At the DFT (PBE) level, orthorhombic MgSiN2 (Pna21) (+1% biaxial strain in the (010) plane, other dimensions held) shows a CBM effective mass of 0.34 m_e.
At the mBJ level, orthorhombic MgBe2H6 (C222, no. 21) (remark: doubtful) shows a CBM effective mass of 0.87 m_e.
At the DFT (PBEsol) level, rhombohedral ZnPtF6 (R-3, no. 148) (uniaxial [11-20] strain of +1%, laterally clamped) (remark: doubtful) shows a CBM effective mass of 2.60 m_e.
According to DFT (PBEsol), Sc4InN5 (R-3m) (+3.38% shear strain between [0001] and [1-100]) has a CBM effective mass of 0.39 m_e.
According to DFT-LDA, HfS3 (P21/m) (+3% biaxial strain in the (001) plane) (remark: doubtful) has a CBM effective mass of 0.66 m_e.
According to r2SCAN meta-GGA, trigonal In4Ga3AlN8 (P3m1, no. 156) has a CBM effective mass of 0.09 m_e.
According to DFT (PBE), monoclinic ScAlSi2O7 (C2, no. 5) (+0.75% (100) biaxial strain) has a CBM effective mass of 1.71 m_e.
At the DFT (PBE) level, hexagonal LiRuN (P63mc, no. 186) (remark: doubtful: the gap is so narrow that the bands may be inverted) shows a CBM effective mass of 1.67 m_e.
At the DFT (PBE) level, tetragonal Hf3ZrO8 (P-42m, no. 111) (+1% biaxial (001) strain at constant perpendicular cell length) shows a CBM effective mass of 0.91 m_e.
According to DFT-LDA, YSc2InN4 (I4/mmm) has a CBM effective mass of 0.31 m_e.
At the SCAN level, monoclinic Pb3Sn2TiO9 (Pm, no. 6) (+1.6% (001) biaxial strain) shows a CBM effective mass of 0.49 m_e.
According to DFT (PBE), a two-dimensional (2D) nanosheet of ZnBi2Te4 (+3.6% in-plane biaxial strain) has a CBM effective mass of 0.08 m_e.